LiTaS3 in C2/m, no spin by r2SCAN => formation energy per atom -1.21 eV atom⁻¹
KHgBr3 in P213 by r2SCAN => formation energy per atom -1.07 eV atom⁻¹; vs experimental value: KHgBr3 (phase not stated): formation enthalpy -550.2 kJ/mol, or -1.1405 eV/atom
TiVO4 in P212121 by HSE06 => computed smallest direct band-gap energy Eg,dir 2.21 eV, theoretical density 5.04 g cm⁻³
Li2Co2(PO4)(P2O7) in P1 by r2SCAN+U => formation energy per atom -2.20 eV atom⁻¹